Computed values

| compound | case | theory | surface energy [J/m²] | experimental value |
|---|---|---|---|---|
| (11$\bar{2}$0) elemental bismuth-I surface | film 13.8 angstroms in thickness | GGA-PBE | 0.4 | Bi (phase not stated): mean surface energy = 0.55 J/m² (523 K, approximate value) |